Calculated properties

At the r2SCAN+U level, CoMn(PO4)2 (P1) shows an electron mass (at 5° from [101]) of 3.3 m_e and an electron mass (at 6° from [10−1]) of 4.5 m_e.